Simulation summary

## WMo3Te3S2Se3 (Pm, no. 6)
r2SCAN+rVV10 results
mh* (harmonic average over directions): 1.123 m_0
WMo3S5Se3–WMo3Te5Se3 mixing energy (Pm endmembers as reference): 17.67 meV/atom

## Pb9Cd3Se4S2Te6 (C2/m, no. 12)
PBEsol results
mh* (harmonic average over directions): 0.221 m_0
Pb3CdSe2Te2–Pb3CdS2Te2 mixing energy (R-3m endmembers as reference): 1.767 meV/atom

## AlIn2Ga3P6 (Cm, no. 8)
r²SCAN results
mh* (harmonic average over directions): 0.249 m_0
InGaP2–AlGaP2 mixing energy (Cm endmembers as reference): 1.342 meV/atom

## Cu8O2SeS (F-43m, no. 216)
AM05 results
mh* (harmonic average over directions): 0.436 m_0
highest Γ-point phonon frequency of the simulation cell: 650.5 cm⁻¹

## BiSbTe2Se (R3m)
PBE+D3(BJ) results
remark: doubtful: the gap is so narrow that the bands may be inverted
mh* (harmonic average over directions): 0.076 m_0

## ScAlO3 (C2/m)
AM05 results
remark: doubtful
mh* (harmonic average over directions): 2.132 m_0

## BaSrHfTiO6 (I-4, no. 82)
PBE results
remark: doubtful
mh* (harmonic average over directions): 1.375 m_0

## Rb2FCl (P4/mbm, no. 127)
PBE results
remark: doubtful
mh* (harmonic average over directions): 1.490 m_0

## PtS2 (P-3m1, no. 164), 2D sheet, thickness 1 layer
PBE+D3(BJ) results
remark: doubtful
mh* (harmonic average over directions): 1.835 m_0

## W2S3Se (P2/m, no. 10), 2D sheet, thickness 1 layer
PBE+D3(BJ) results
mh* (harmonic average over directions): 0.438 m_0

## InGaSe2 (Cm, no. 8), 2D sheet, 2L
PBE+D3(BJ) results
mh* (harmonic average over directions): 1.700 m_0

## Mg3CdHgSSe4 (Pm, no. 6)
LDA results
mh* (harmonic average over directions): 0.229 m_0

## Ga2TaNbO8 (I-42d, no. 122)
PBEsol results
mh* (harmonic average over directions): 1.261 m_0
Voigt–Reuss–Hill shear modulus: 51.25 GPa
polycrystalline Young's modulus (Hill): 140.6 GPa
highest Γ-point phonon frequency of the simulation cell: 913.1 cm⁻¹
GaNbO4–GaTaO4 mixing energy (I-4m2 endmembers as reference): 0.426 meV/atom

## CoNiTi2O6 (R3, no. 146)
r2SCAN+rVV10 results
remark: not the ground state; doubtful
mh* (harmonic average over directions): 7.406 m_0

## Ag8S3O (F-43m, no. 216)
LDA results
mh* (harmonic average over directions): 0.483 m_0

## Ga2Al2GeO8 (C2/m)
PBEsol results
mh* (harmonic average over directions): 2.800 m_0
Voigt–Reuss–Hill shear modulus: 90.68 GPa
polycrystalline Young's modulus (Hill): 230.5 GPa
isotropic Poisson ratio (VRH): 0.271
longitudinal sound speed in the polycrystalline material: 7.701 km/s

## InGaS3 (R3c, no. 161)
PBEsol results
mh* (harmonic average over directions): 0.610 m_0
Voigt–Reuss–Hill shear modulus: 27.15 GPa
polycrystalline Young's modulus (Hill): 73.75 GPa
elastic stiffness coefficient c11: 141.1 GPa
elastic stiffness coefficient c12: 80.81 GPa

## Cu2InAlO4 (C2/m, no. 12)
WC results
remark: doubtful
mh* (harmonic average over directions): 3.402 m_0

## InAlGa2O6 (Cm, no. 8)
PBE results
mh* (harmonic average over directions): 2.843 m_0

## cubic LaAlO3 (Pm-3m, no. 221)
PBEsol results
remark: doubtful
mh* (harmonic average over directions): 0.883 m_0

## PbGeO3 (C2/m, no. 12)
PBEsol results
mh* (harmonic average over directions): 0.594 m_0
Voigt–Reuss–Hill shear modulus: 18.81 GPa
polycrystalline Young's modulus (Hill): 52.21 GPa
isotropic Poisson ratio (VRH): 0.388
longitudinal sound speed in the polycrystalline material: 3.606 km/s

## Pb2CdHg3Se2Te4 (Cm, no. 8)
LAK results
mh* (harmonic average over directions): 0.566 m_0

## Sn2PtSSe5 (Cm, no. 8), 2D sheet, thickness 1 layer
PBE+D3(BJ) results
remark: doubtful
mh* (harmonic average over directions): 0.638 m_0

## Si3SnC2 (P321, no. 150)
PBEsol results
mh* (harmonic average over directions): 0.304 m_0
Voigt–Reuss–Hill shear modulus: 92.07 GPa
polycrystalline Young's modulus (Hill): 225.6 GPa
highest Γ-point phonon frequency of the simulation cell: 921.5 cm⁻¹
SiSn–SiC mixing energy (P-6m2 endmembers as reference): 189.4 meV/atom
isotropic Poisson ratio (VRH): 0.225